CoCu [C2/m] was studied in DFT (PBE), where its ΔEf equals 0.17 eV/atom.
Sn₂Ge₂Hf₃SiO₁₆ [Pmm2, #25] was studied in DFT (PBE) (remark: doubtful: it includes the strain energy of another functional's geometry), where its ΔEf equals -2.28 eV/atom.
Pd5PtGe3 [Amm2] was studied in DFT (PBE), where its ΔEf equals -0.51 eV/atom.
Within PET-MAD-S 1.6 (machine-learned potential), Sn₄InAl₃Sr₄ [P3m1, #156] is found to have a ΔEf of -0.55 eV/atom.